DFT results

Calculations on HfTiCSe [P63mc] with r2SCAN yield a DOS at EF of 0.24 per eV per atom.
Calculations on YSc3S4 [Cmmm] with r2SCAN yield a DOS at EF of 0.50 per eV per atom.
With r2SCAN, we obtain for La6PdIn3 [P21/m] a DOS at EF of 0.82 per eV per atom.
Calculations on CuSc5S4 [C2/m] with r2SCAN yield a DOS at EF of 0.41 per eV per atom.